GGA-PBEsol run on Co2NiAl (P4/mmm), Sn substituting for Al, 1 in 8 finished: substitutional energy = 1.24 eV
GGA-PBEsol run on CdZn7S6Te2 (P3m1) finished: Hill shear modulus = 27.93 GPa, Hill-averaged Young's modulus = 73.39 GPa, second-order elastic constant C11 = 104.6 GPa, second-order elastic constant C12 = 48.21 GPa, second-order elastic constant C13 = 40.58 GPa
DFT-LDA run on rhombohedral Ca2NH (R-3m), (11-20) surface plane, 14.1-Å-thick slab finished: calculated E_g^dir = 1.422 eV
r²SCAN run on orthorhombic NaBi3O4Br2 (Amm2), (110) surface plane, 3.9-Å-thick slab finished: surface formation energy = 0.47 J/m^2
OFR2 run on tetragonal Rh5Sn7 (I4mm), neutral tin-on-rhodium antisite (10-fold site), simulation box of 36 atoms finished: D(E) averaged from about 0.4 eV below to about 0.4 eV above E_F = 0.356 states/eV per atom
rev-vdW-DF2 run on tetragonal TiTa4Nb5 (P4/mmm), (110) surface plane, 9.3-Å-thick slab finished: work function = 4.90 eV
r²SCAN run on TaNbIn (I4mm), neutral Nb-on-Ta antisite, 27-atom cell finished: D(E) averaged from about 0.4 eV below to about 0.4 eV above E_F = 0.744 states/eV per atom
AM05 run on tetragonal Ta2VCr (P4/mmm) (remark: doubtful: it includes the strain energy of another functional's geometry) finished: ΔH_mix relative to V3Cr (P4/mmm) and Ta3Cr (P4/mmm) = 2.621 meV per atom
HSE run on orthorhombic Si4C3Ge (Pmc21), (110) surface plane, 8.6-Å-thick slab finished: VBM depth below vacuum = 5.61 eV
r²SCAN run on LaPTe (Pnma), (010) surface, 8.0 Å film finished: E_vac − E_CBM = 4.34 eV
r2SCAN+rVV10 run on trigonal SbSe2 (P-3m1), atomically thin sheet, 3 monolayers finished: work function = 5.45 eV
r²SCAN run on Cs2GeSe4 (P-1), neutral Ge vacancy, 28-atom cell finished: average outward relaxation of the first-neighbor shell around the defect = -0.600 angstrom, displacement d_max of the most displaced host atom = 2.040 angstrom
rev-vdW-DF2+SOC run on trigonal Ce2GeCl2 (P-3m1) finished: calculated band-gap energy = 0.00 eV
HSE run on tetragonal MnFe6Ni7 (P4/mmm), gold on the nickel site (site 2 of 4), 14.3% Au substitution (remark: doubtful) finished: net spin magnetic moment per cell = 26.61 Bohr magnetons
r²SCAN run on monoclinic HfTi5N5 (C2/m), zirconium on the titanium site (site 1 of 3), 6.67% Zr substitution finished: a = 9.681 angstrom, b-axis lattice constant = 4.300 angstrom, c-axis lattice parameter = 6.095 angstrom, average bond length at the dopant site (4 nearest neighbors) = 2.222 angstrom, relative variation of the volume per atom = 1.505 %
GGA-PBEsol run on tetragonal LaPd2Al2 (P4/nmm), neutral palladium-on-aluminum antisite (4-fold site), simulation box of 30 atoms finished: D(E) averaged from about 0.4 eV below to about 0.4 eV above E_F = 0.686 states/eV per atom